Simulation summary

When a freestanding anatase-phase (I41/amd) TiO₂ nanosheet with (101) faces and 6 cation layers (2×1 cell, bare, 1 Be_Ti + 1 V_O per 39 Å² cell, dopants in the second cation layer) is calculated with one-shot HSE06 on r2SCAN+rVV10 orbitals and geometries (remark: not checked against measurements; the k-mesh can miss a band edge), the ionization energy (IE) on the side nearer the dopant atoms is 8.66 eV and the E_vac − E_VBM at the far surface is 8.08 eV.
When an O atom (bonded to 2 Si at 1.66 to 1.67 Å with an angle of 130°; bonded to the added Si; 0.4 Å into the amorphous HfO2 from the SiO2/HfO2 interface nearest the channel's lower face) at Si on Hf's site (charge 0; 1.9 Å into the amorphous HfO2 from the SiO2/HfO2 interface nearest the channel's lower face) in a stack of HfO₂/SiO₂/Si(001) is calculated with PBEsol ΔSCF on HSE06 geometries (remark: atoms' shifts narrowly missed their lab check; one small model of the interface; includes a wider rearrangement of the stack; includes this model's interface dipole), the O 1s XPS peak shift on the binding-energy scale, measured from the mean position inside the defect-free amorphous SiO₂ covering the top of the channel is 0.03 eV, the initial-state term of the O 1s binding-energy shift relative to the average line in the amorphous SiO₂ on the channel's top face without the defect is 0.24 eV and the final-state (core-hole screening) term of the O 1s binding-energy shift relative to the average line in the amorphous SiO₂ on the channel's top face without the defect is -0.21 eV.
We ran HISS on the Nb_Hf–Si_Hf pair in monoclinic hafnium oxide in P2₁/c (μ_tot(q = +2) = 1 μB, μ_tot(q = +1) = 0 μB) (remark: the same atoms are lower as another defect; the host also self-traps holes; such barriers missed their lab check, and real ones can be far lower) and found that its classical hole-capture energy barrier from the crossing of the configuration-coordinate curves, initial charge +1 is 0.04 eV and its Eb (Marcus), hole capture, q = +1 is 0.05 eV.
When a near-interface Ga dangling bond backed by three N, SiO₂ on the polar faces of GaN (0.7 Å into the GaN from interface 1, the Ga face, (0001), of GaN against SiO2, total charge 0, reaction: among the atoms of Ga-H + HCl, a step that breaks Ga-H and O-H and forms Ga-Cl and H-H) is calculated with r2SCAN (remark: one path at one site in one model; a more direct path may be much lower; not checked against measurements), the transition-state energy relative to the isolated neutral passivated site and gas-phase HCl is -0.02 eV.
When interstitial H at the interfaces of SiO₂ on both polar surfaces of Al₀.₂₅Ga₀.₇₅N (interface 1, a-SiO₂ on the metal face of Al₀.₂₅Ga₀.₇₅N(0001), 1.5 Å into the SiO₂, charge +1: bonded to 1 O, charge -1: bonded to 1 Ga) is calculated with TASK (remark: one site in one model; the same calculation in HSE06 missed its lab check), the Et − Ev (+1/-1), Al₀.₂₅Ga₀.₇₅N is 2.11 eV.
We ran LAK on r2SCAN geometries on an O atom (bonded to 2 In and 2 Ga; 3.22 Å from the defect) at an O vacancy (charge 0; the missing O was bonded to 2 In and 2 Ga; nearest metals Ga at 1.6 Å, In at 2.1 Å, Ga at 2.2 Å, In at 2.4 Å and Ga at 3.4 Å) in indium gallium oxide (amorphous, 2 In per 1 Ga) (remark: such values missed their lab check; a learned potential made the glass; the structure isn't a minimum in HSE06; the sign means little, as η is near 1) and found that its ¹⁷O quadrupole coupling constant (C_Q) is 2.15 MHz.
We ran HSE06 on r2SCAN geometries on an O atom (bonded to 3 In and 1 Ga at 2.12 to 2.23 Å) in indium gallium oxide (amorphous, 3 In per 1 Ga) (quenched structure 7, no defects) (remark: such values missed their lab check; a learned potential made the glass) and found that its ¹⁷O quadrupole coupling constant (C_Q) is -2.62 MHz.
We ran r2SCAN molecular dynamics on the recoil ejection of S from the surface of initially clean Mo(110) surface with S at a coverage of 10.7 × 10¹⁴ cm⁻² (one trajectory with 5.605 eV imparted along the outward normal to the topmost atom, S, held to the surface by 3 S-Mo bonds, 0.84 nm² surface cell at 0 K) and found that its instantaneous restoring force experienced by S at time 9.38 fs is 3.71 eV/Å, its instantaneous restoring force experienced by S at time 21.23 fs is 3.28 eV/Å, its instantaneous restoring force experienced by S at time 37.96 fs is 1.54 eV/Å, its instantaneous restoring force experienced by S at time 57.39 fs is 0.77 eV/Å and its instantaneous restoring force experienced by S at time 87.11 fs is 0.29 eV/Å.
We ran HSE06 on the Ga_Hf–W_Hf pair in HfZrO₄ (HZO) in Pc (ordered alloy, ground-state structure in each charge state) (remark: not checked against measurements) and found that its (0/1−) defect level above the top of the valence band is 3.82 eV, its shift per unit pressure of the (0/-1) defect level measured from the valence band edge, ET − EV is 13 meV/GPa and its pressure coefficient of the (0/-1) transition level relative to the conduction band, as depth below the CBM is -2 meV/GPa.
We ran transition-state theory with Eckart tunneling on PBE0-D3(BJ)//ωB97X-D3(BJ) on the gas-phase ligand exchange W((CH3)3CN)2(N(CH3)2)2 + BH3 → WH((CH3)3CN)2(N(CH3)2) + BH2N(CH3)2 (remark: not checked against measurements; in ωB97M-V at 300 °C it's limited by collisions, so only an upper bound; overstated, as the saddle lies below the reactants) and found that its base-10 logarithm of the limiting high-pressure rate constant k∞ in cm³ molecule⁻¹ s⁻¹ at 100 °C is -9.2, its base-10 logarithm of the limiting high-pressure rate constant k∞ in cm³ molecule⁻¹ s⁻¹ at 200 °C is -9.2, its base-10 logarithm of the limiting high-pressure rate constant k∞ in cm³ molecule⁻¹ s⁻¹ at 300 °C is -9.1 and its base-10 logarithm of the limiting high-pressure rate constant k∞ in cm³ molecule⁻¹ s⁻¹ at 400 °C is -9.1.
We ran a mean-field microkinetic model on r2SCAN+rVV10//rev-vdW-DF2 (worse than guessing on published processes) on thermal ALD of NiSi on Ni/Si-terminated NiSi(010) (axes b < a < c) from Ni(CH2CHCH2)Cp, then Si2Cl6, then H2 (doses: 10 Pa for 2 s then 100 Pa for 10 s then 100 Pa for 10 s, with 5 s purges) (remark: this model missed its lab check; growth from the precursor alone may be false; the precursor already loosens a ligand as it lands; the model has no sink for the precursor's carbon, so any that stays limits growth; saturation is unsure, as dense layers rebuild the surface; no growth of NiSi; that may be false, as this functional puts deposition too far uphill; not yet steady; a gap in growth may be false, as a full layer can jam in the model) and found that its net Ni growth per cycle at 300 °C is 0.097 atoms/nm² and its net Si growth per cycle at 300 °C is 0.00 atoms/nm².
When Be_Ga in beta-gallium oxide in C2/m (4-fold O-coordinated Ga site, mean distance 1.84 Å, total magnetic moment 2 μB for q = +1 and 1 μB for q = 0) is calculated with DD-r2SCAN (remark: the same atoms are lower as another defect; the carrier changes its orbital on the way; the host also self-traps holes; such barriers missed their lab check, and real ones can be far lower), the Eb (Marcus), hole capture, q = 0 is 0.00 eV.
We ran r2SCAN+rVV10 on the reaction Si-H + NH3 → Si-NH2 + H2 of one molecule with one Si-H bond in hydrogenated silicon-rich silicon nitride (SRN, a-SiN:H, H atomic fraction 13%) represented by Si₅₂N₅₆H₁₆ (at one 1.48 Å bond picked as typical, with the attacked Si bonded to H at 1.48, N at 1.75, N at 1.76 and Si at 2.25 Å, and the leaving H to 1 Si, at the transition state) (remark: the glass is a bond-switching model) and found that its imaginary frequency ωi of the unstable mode in an otherwise rigid glass is 483 1/cm, its d(Si–H) between the attacked and leaving atoms is 2.73 Å, its separation between the Si under attack and the incoming molecule's N is 1.79 Å, its r(N_mol···H_transferred) is 1.30 Å and its interatomic distance from the departing H to the transferring H is 0.97 Å.
We ran PBE0-D3(BJ)/SMD//B3LYP-D4 on the wet-etch step in which HF and H₃O⁺ in water jointly break the Ge-O bond of the GeO cluster model Ge(OH)-OGeOH (1 M pre-complexed etchant, +3 explicit H2O, associative route) (remark: this method missed its lab check; no saddle was found, so a constrained structure stands in for it) and found that its activation free energy from the separated reactants to the first transition state (Ge–O bond formation) at 25 °C is 13.6 kJ/mol.
We ran r2SCAN molecular dynamics on the recoil ejection of TiF from the surface of clean TiN(100) after replacing N with 3 F at 1.4 nm⁻² (outward normal recoil of the whole TiF group, 4 Ti-N and 1 Ti-F bonds to the surface, Ti 1.79 Å below the highest atom, 0.71 nm² cell at 0 K) (remark: not checked against measurements; the threshold for a recoil of one of its atoms alone could be quite different) and found that its threshold energy for recoil ejection is 8.18 eV and its recoil threshold energy normalised by the frozen-atom removal energy is 1.14.
We ran r2SCAN on H interstitial in amorphous In-Al-Zn-O (In:Al:Zn = 3:1:2) (independent structural model 1 with 154 atoms) (remark: a learned potential made the glass; not checked against measurements; the RPA puts such levels lower in energy) and found that its E_CBM − ε(+1/-1) for the lowest-energy site at each q (hydride only at q = -1) is -1.05 eV and its (+1/-1) charge transition level below the conduction band minimum, between the most stable site of each charge state is -0.73 eV.
When the reaction MoO2I* → MoO2* + I* on Mo/Si-terminated tetragonal MoSi2(110) is calculated with rev-vdW-DF2 (remark: this method missed its lab check; the saddle has no imaginary mode on a rigid slab), the reaction barrier measured from the adsorbed reactant is 0.47 eV.
When Ru(CO)₃ adsorbed on Ru(0001) already carrying 7.9 O adatoms per square nanometre (surface cell area 1.02 nm²) is calculated with r2SCAN+rVV10//rev-vdW-DF2 (remark: the same calculation in rev-vdW-DF2 missed its lab check on clean surfaces; a ligand is bound by another atom than usual), the adsorption energy penalty vs. the clean surface (positive = weaker binding) is 1.61 eV.
We ran binary-encounter-Bethe (BEB) theory on G0W0 levels//ωB97X-D3(BJ) on gaseous BMe2(SMe) (name: (methanethiolato)dimethylborane) (remark: not checked against measurements) and found that its electron-impact ionization rate constant (Maxwellian EEDF, Te = 2 eV) is 4e-16 m³/s, its electron-impact ionization rate constant (Maxwellian EEDF, Te = 3 eV) is 3.3e-15 m³/s, its electron-impact ionization rate constant (Maxwellian EEDF, Te = 5 eV) is 2.2e-14 m³/s and its electron-impact ionization rate constant (Maxwellian EEDF, Te = 10 eV) is 1.1e-13 m³/s.
When a 3-atom Zn cluster on the bare GaN(101̄0) surface (before reaction with the surface) is calculated with PBEsol (remark: the same calculation in r2SCAN+rVV10 missed its lab check; the flat form isn't level), the energy of the heaped or upright form relative to the flat-lying form is 0.41 eV.
We ran RPBE//r2SCAN+rVV10 on the reaction O-Co(C5H5)* + MeOH → O-Co(OMe)* + CpH (co-reactant's ligand exchange; following O-H* + CoCp2 → O-Co(C5H5)* + CpH; the grafted Co is bonded to one O and one OH of the surface) on hydroxylated α-cristobalite SiO₂(101) with 4.9 single silanols per nm² (1.63 nm² surface cell) (remark: r2SCAN+rVV10 missed its lab check on barriers; a spin crossing wasn't calculated; the reference surface isn't in its lowest form; the reference surface relaxed to a lower form) and found that its ETS − E(separated reactants) is 0.85 eV and its backward barrier from the adsorbed products is 0.76 eV.
We ran rev-vdW-DF2 on the band of the bend of OH bonded to Ga (the higher in wavenumber of 2 such; one mode per cell) at the reacting site after the step O-ZrCl3* + H2O → O-ZrCl2(OH)* + HCl (earlier: ZrCl4 binds at O-H and loses Cl as HCl) on amorphous InGaZnO₄ surface with 6.9 OH groups per nm² (cell area 1.2 nm²) (remark: not checked against measurements; one small patch, and a learned potential made the glass; other bonds also changed, which the equation doesn't show; the product may have lower forms) and found that its IR intensity per cell with the field normal to the surface is 6.3 km/mol.
When WSSe (Se-W-S upward) sliding atop WSSe (S-W-Se upward) from AbA BcB to AbA CaC stacking (out-of-plane pressure of 8 GPa, stacking labeled bottom to top, anions in uppercase) is calculated with LDA (remark: not checked against measurements), the C11 (2D, monolayer) is 145.8 N/m and the C12 (2D, monolayer) is 27.4 N/m.
We ran r2SCAN+rVV10//rev-vdW-DF2 on the elementary step Si₃H₈* → SiH₃SiHSiH₃* + H* on TaSi₂(101̄2) (Si termination) with N(CH₃)₂ pre-adsorbed at 3.9 per nm² (surface cell area 1.53 nm²) (remark: the same calculation in rev-vdW-DF2 missed its lab check on clean surfaces' barriers; an adsorbed state may be short-lived; it may split as it lands; the saddle has no imaginary mode on a rigid slab; the layer rearranges into a higher form than its reference, and a lower one may exist; the saddle is mainly another motion than the bond's breaking) and found that its reaction barrier measured from the adsorbed reactant is 0.73 eV.